crystal & method & remark & result \\
\hline
Zr deposited on a-Al$_2$O$_3$ & r²SCAN & a learned potential made the glass; this method failed a lab check: effective work function on HfO₂ & effective workfunction Φ$_{eff}$ 3.66 eV \\
W$_3$Pd deposited on a-SiO$_2$ & r²SCAN & a learned potential made the glass & effective workfunction Φ$_{eff}$ 4.26 eV; vacuum work function of the separated metal slab 4.29 eV; rigid work of separation 1.18 J/m2 \\